DFT results

DFT-HSE06 predicts that the Se_Si–Bi_Si complex in Si-I (charge 0, spin 1/2, about C3v symmetry, nucleus: Bi with 3 Si at 2.62 to 2.63 Å and 1 Se at 3.16 Å, part of the defect, 3.86 Å from the atom with the most spin) (remark: probably depends on the cell's size) has a net spin within the atom's Voronoi cell of 0.008 electrons, a site-projected net spin of s character (PAW sphere) of 0.002 electrons, a Np↑ − Np↓ in the atom's PAW sphere of -0.001 electrons and an integrated d spin density inside the atomic PAW sphere of 0.001 electrons.
PBEsol on HSE06 geometries gives the F_O–Cl_O complex in monoclinic ZrO2 (charge -1, spin 1/2, on the O site with 3 Zr at a mean 2.09 Å and the O site with 3 Zr at a mean 2.09 Å, about C1 symmetry, nucleus: Zr with 7 O at 2.06 to 2.26 Å, 3.19 Å from the atom with the most spin) (remark: this charge is never the stable one) a net spin within the atom's Voronoi cell of 0.121 electrons.
PBEsol on HSE06 geometries gives the Ti_Hf–F_O complex in HfO2 (No. 29) (charge -1, spin 1, on the O site with 3 Hf at a mean 2.10 Å, about C1 symmetry, nucleus: Hf with 7 O at 2.06 to 2.22 Å, 3.37 Å from the atom with the most spin) (remark: the electron may be partly the host's own) a net spin within the atom's Voronoi cell of 0.023 electrons.
DD-PBE0 on HSE06 geometries gives the point defect Ni_Si in zincblende SiGe (an ordered alloy, charge -2, spin 1, about C3v symmetry, nucleus: Ni with 4 Ge at 2.33 Å, part of the defect and with the most spin) a net spin within the atom's Voronoi cell of 0.965 electrons.
DD-PBE0 on HSE06 geometries predicts that the V_Al–Hf_Al complex in θ-Al2O3 (No. 12) (charge -1, spin 1/2, on the Al site with 4 O at a mean 1.77 Å and the Al site with 6 O at a mean 1.93 Å, about Cs symmetry, nucleus: Hf with 6 O at 1.98 to 2.17 Å, part of the defect, 6.58 Å from the atom with the most spin) has a net spin within the atom's Voronoi cell of 0.000 electrons.
r²SCAN on HSE06 geometries gives the Si_C–Ga_Si complex in 4H-SiC (4H polytype, charge 0, spin 1/2, on the hexagonal site of Si and the quasi-cubic site of C, about Cs symmetry, nucleus: C with 4 Si at 1.87 to 1.90 Å, 3.11 Å from the atom with the most spin, mean of 2 alike) a net spin within the atom's Voronoi cell of 0.050 electrons.
DD-PBE0 on HSE06 geometries predicts that the P_Si–Al_Si complex in hafnon (HfSiO4) (charge +1, spin 1/2, about Cs symmetry, nucleus: Si with 4 O at 1.63 Å, 3.31 Å from the atom with the most spin) has a net spin within the atom's Voronoi cell of -0.001 electrons.
DD-PBE0 on HSE06 geometries predicts that Zr on La's site next to interstitial O in hexagonal La2O3 (P-3m1) (charge 0, spin 1/2, about Cs symmetry, nucleus: La with 7 O at 2.37 to 2.71 Å, 2.55 Å from the atom with the most spin, mean of 2 alike) (remark: this charge is never the stable one) has a net spin within the atom's Voronoi cell of -0.002 electrons.
DFT-HSE06 predicts that the N_O–F_O complex in rutile SnO2 (charge +1, spin 1/2, about C2v symmetry, nucleus: Sn with 5 O at 2.03 to 2.07 Å and 1 N at 2.15 Å, 2.15 Å from the atom with the most spin) has a net spin within the atom's Voronoi cell of -0.005 electrons, a site-projected net spin of s character (PAW sphere) of -0.005 electrons, a Np↑ − Np↓ in the atom's PAW sphere of -0.008 electrons and an atomic f spin population ρf (PAW sphere) of 0.003 electrons.
PBEsol on HSE06 geometries predicts that Mn on Ge's site in diamond-cubic Ge (Fd-3m) (at the measured lattice, charge -1, spin 2, about Cs symmetry, nucleus: Mn with 4 Ge at 2.46 to 2.50 Å, part of the defect and with the most spin) has a net spin within the atom's Voronoi cell of 3.929 electrons.
DD-PBE0 on HSE06 geometries predicts that the Ti_Si–Mg_Si complex in β-Si3N4 (charge -1, spin 1/2, about C1 symmetry, nucleus: Si with 4 N at 1.73 to 1.74 Å, 3.33 Å from the atom with the most spin) has a net spin within the atom's Voronoi cell of 0.000 electrons.
PBEsol on HSE06 geometries predicts that the point defect Ag_Hf in HfZrO4 (No. 7) (polar orthorhombic phase, Hf and Zr in alternate (001) planes, charge 0, spin 1/2, about C1 symmetry, nucleus: Hf with 8 O at 2.04 to 2.69 Å, 2.69 Å from the atom with the most spin) has a net spin within the atom's Voronoi cell of -0.006 electrons.
r²SCAN on HSE06 geometries predicts that the point defect Cu_Ga in zincblende GaP (charge -1, spin 1/2, about C1 symmetry, nucleus: P with 1 Cu at 2.29 Å and 3 Ga at 2.33 to 2.36 Å, 2.29 Å from the atom with the most spin) has a net spin within the atom's Voronoi cell of 0.098 electrons.
DFT-HSE06 gives the point defect Ta_Ga in zincblende GaAs (No. 216) (charge 0, spin 1, about Td symmetry, nucleus: Ga with 4 As at 2.45 to 2.46 Å, 4.04 Å from the atom with the most spin, mean of 12 alike) a net spin within the atom's Voronoi cell of 0.020 electrons, a site-projected net spin of s character (PAW sphere) of 0.009 electrons and a Np↑ − Np↓ in the atom's PAW sphere of 0.011 electrons.